Calculated properties

Compound; System; Method; Remark; ¹⁷O quadrupole coupling C_Q (eQV_zz/h) [MHz]
a-InGaZnO4 (cooling rate 270 K/ps); "O atom (bonded to 2 In and 1 Ga; 2.50 Å from the defect) at an O vacancy holding two H (charge +2; as one H on metal and a hydroxyl; the missing O was bonded to 2 In and 2 Ga; nearest metals Ga at 1.8 Å, In at 2.0 Å, Ga at 2.4 Å, In at 2.6 Å and In at 3.7 Å)"; HSE06 on r²SCAN geometries; "such values missed their lab check; a learned potential made the glass"; 5.99